Computed values

compound & symmetry & case & functional & remark & result \\
\hline
a 3-atom W cluster on bare monoclinic WO3(001) & - & lowest form found, unreacted with the surface & rev-vdW-DF2 & the same calculation in r2SCAN+rVV10 missed its lab check; may include a change of the surface itself; an atom lies within the surface; includes the cost of raising sunken adatoms to the surface; rests on an intact structure that is metastable against reacting with the surface; a cluster reacted with the surface in this method; the flat form may be barely stable, or a saddle; the flat form isn't level & E$_{b}$/n relative to isolated adatoms (positive = attractive) -0.35 eV; adatom detachment energy (one atom, final state an isolated adatom) -0.37 eV \\
zircon-type ZrSiO$_{4}$ & - & La–H defect pair (La$_{\mathrm{Zr}}$–H$_{\mathrm{i}}$), charge -1, spin 1/2, about C1 symmetry, nucleus: La with 8 O at 2.31 to 2.57 Å, part of the defect, 3.74 Å from the atom with the most spin & PBEsol on HSE06 geometries & hardly checked against measurements for such a metal; this charge is never the stable one; the isotropic part lacks core polarization & isotropic HFCC for lanthanum-139 0.20 MHz; b(¹³⁹La) (A∥ = a$_{iso}$ + 2b) 0.42 MHz \\
a-SiO$_{2}$ (4.1 OH/nm²) & - & band of the skeletal bend at Si bonded to C, two N and O (mixed with the skeletal bend at N bonded to two C and Si; 2 modes per cell) at the reacting site after the step O-H* + SiMe2(NMe2)2 → O-SiMe(NMe2)2* + CH4, A$_{cell}$ = 1.5 nm² & rev-vdW-DF2 & not checked against measurements; one small patch, and a learned potential made the glass; the product may have lower forms & IR intensity per cell with the field normal to the surface 10 km/mol \\
reaction Ni(tmeda)Cl2(g) → Ni(s) + tmeda(g) + Cl2(g) & - & tmeda: tetramethylethylenediamine & RPBE//rev-vdW-DF2 & this method missed its lab check, putting depositions too far uphill & reaction energy without zero-point or thermal corrections 2.13 eV; Gibbs free energy of reaction at 200 °C and 1 bar partial pressure of each gas 1.18 eV; Gibbs free energy of reaction at 300 °C and 1 bar partial pressure of each gas 1.01 eV; Gibbs free energy of reaction at 400 °C and 1 bar partial pressure of each gas 0.85 eV \\
H/Ge(001)-(2×1), H-covered everywhere but the reaction site & - & reaction SiH2Cl* + H* → SiH2* + HCl(g) (elimination from an adsorbed fragment; the group's Cl leaves with the other site's H) at the two atoms of one dimer (Ge-SiH2Cl and Ge-H), lateral cell area of 2.56 nm² & ωB97M-V//r²SCAN+rVV10 & not checked against measurements; the path's product lies well above the lowest & ΔE to the non-interacting products (reaction energy) 2.76 eV; energy of reaction to the adsorbed products (desorption not included) 2.53 eV; desorption energy of the gas-phase product 0.23 eV \\
amorphous 2:1:2 indium-gallium-zinc oxide & - & O atom (of a hydroxyl; neighbours Ga at 1.96 Å (which has 5 O), In at 2.26 Å (6 O), In at 2.26 Å (6 O); H at 1.004 Å; 1.0 Å from the defect) at interstitial H (charge +1; as a hydroxyl; nearest metals Ga at 2.5 Å, Ga at 2.5 Å, Zn at 2.6 Å, In at 2.7 Å and In at 2.7 Å) & r²SCAN with a full core hole & such values missed their lab check; a learned potential made the glass; includes a lasting rearrangement of the glass & O K-edge absorption onset shift relative to the same atom without the defect 2.19 eV; change in oxygen K-edge X-ray absorption centroid energy from that of the same atom without the defect 1.18 eV \\
diamond cubic Si & Fd-3m & In on Si's site next to Pt on Si's site, charge 0, spin 1/2, about Cs symmetry, nucleus: In with 3 Si at 2.54 to 2.55 Å and 1 Pt at 2.63 Å, part of the defect, 3.95 Å from the atom with the most spin & DD-PBE0 on HSE06 geometries & the isotropic part lacks core polarization & A$_{iso}$(¹¹⁵In) -65.1 MHz; b(¹¹⁵In) (A∥ = a + 2b) 7.81 MHz \\
amorphous In-Ga-O with In:Ga = 2:1 & - & Ga atom (bonded to 5 O; 3.13 Å from the defect) at interstitial H (charge +1; as a hydroxyl; nearest metals Ga at 2.5 Å, In at 2.7 Å, In at 2.8 Å, Ga at 3.1 Å and In at 3.1 Å) & HSE06 on r²SCAN geometries & such values missed their lab check; a learned potential made the glass; includes a lasting rearrangement of the glass & nuclear quadrupole coupling constant C_Q of ⁷¹Ga 12.8 MHz \\
AlN & - & substitutional Zn on the Al site, charge 0, spin 1/2, about C3v symmetry, nucleus: N with 3 Al at 1.90 Å and 1 Zn at 2.23 Å, with the most spin & HSE & - & ¹⁴N principal hyperfine coupling constant (smallest in magnitude) -11.3 MHz; intermediate-magnitude principal value of the ¹⁴N hyperfine tensor -11.3 MHz; largest-magnitude principal component of the nitrogen-14 hyperfine interaction 77.8 MHz; core-polarization contribution to the ¹⁴N isotropic hyperfine coupling constant -29.6 MHz \\
amorphous In-Ga-Zn oxide (In:Ga:Zn = 3:1:2) & - & H atom (neighbours Zn at 1.67 Å (which has 3 O), In at 1.96 Å (5 O); nearest O at 2.42 and 2.65 Å) at an O vacancy holding one H (charge -1; as H on metal; the missing O was bonded to 1 In and 2 Zn; nearest metals Zn at 1.8 Å, In at 1.9 Å, Zn at 1.9 Å, In at 3.1 Å and Ga at 3.5 Å) & r²SCAN & such values missed their lab check, which had only other elements; a learned potential made the glass; it may ionize in a larger cell; metals trap two of the electrons, and in HSE06 such forms are almost never as stable as charge +1; the sign means little, as η is near 1 & C_Q (e²qQ/h) of ²H 0.039 MHz; asymmetry parameter of the nuclear quadrupole interaction 0.90 \\
orthorhombic Pca2₁ Hf$_{0.5}$Zr$_{0.5}$O$_{2}$ & - & uniform switching through the tetragonal structure, (011) film, ε$_{biax}$ = -3%, one quasirandom Hf$_{16}$Zr$_{16}$O$_{64}$ cell & r²SCAN & the same calculation in r2SCAN+rVV10 missed its lab check; real films switch at far lower fields & intrinsic coercive field from the maximum slope of the switching path, forward 12.1 MV/cm; backward intrinsic coercive field (maximum-slope estimate from the switching path) 13.2 MV/cm \\
amorphous In-Zn-O with In:Zn = 2:1 & - & O atom (neighbours Zn at 2.03 Å (which has 4 O), In at 2.14 Å (5 O), In at 2.25 Å (6 O), In at 2.29 Å (6 O); 2.67 Å from the defect) at an O vacancy (charge 0; the missing O was bonded to 3 In and 1 Zn; nearest metals In at 1.7 Å, In at 2.2 Å, Zn at 2.3 Å, In at 2.7 Å and Zn at 3.4 Å) & HSE06 on r²SCAN geometries & such values missed their lab check; a learned potential made the glass; it may ionize in a larger cell & ¹⁷O quadrupolar coupling constant C_Q 2.36 MHz; asymmetry parameter of the nuclear quadrupole interaction 0.60 \\
polar orthorhombic HfO$_{2}$ & Pca2$_{1}$ & Mg–Si defect pair (Mg$_{\mathrm{Hf}}$–Si$_{\mathrm{Hf}}$), charge -3, spin 1/2, about C1 symmetry, nucleus: Mg with 6 O at 2.11 to 2.27 Å, part of the defect, 3.19 Å from the atom with the most spin & r²SCAN on HSE06 geometries & the electron may be partly the host's own; the sign means little, as η is near 1 & ²⁵Mg nuclear quadrupole coupling constant 4.38 MHz \\
hexagonal wurtzite-phase CdS, space group P6₃mc (No. 186), with I on 6.25% of the S sites (1.2×10^21 cm^-3) & - & periodic dopant array, charge state q = 0, cell fixed to the undoped r2SCAN+rVV10 lattice, no SOC & r²SCAN & the same calculation in HSE06 missed its lab check & E$_{F}$ − E$_{V}$ 2.941 eV; shift of the absorption edge to higher energy 1.511 eV; electron optical mass 0.517 m₀; intraband plasma frequency 1.82 eV \\
hexagonal NbSi$_{2}$ & P6$_{2}$22 & Zn interstitial & r²SCAN & - & Zn Bader charge -0.97 e; μ(Zn) 0 μB; V$_{rel}$ 18.4 Å^3; shortest zinc-silicon distance 2.19 angstrom; shortest zinc-niobium distance 2.68 angstrom \\
unmodified palladium (111) & - & ordered monolayer of the thiol C10H5F17S (R-SH → RS* + ½ H2, R = 1H,1H,2H,2H-perfluorodecyl), 3.81 molecules per square nanometre, with 1 in the computational cell & optB88-vdW on rev-vdW-DF2 geometries & not checked against measurements; r2SCAN+rVV10's magnetism here may be an artefact; noisy by about 0.05 eV & bare-substrate work function 5.59 eV \\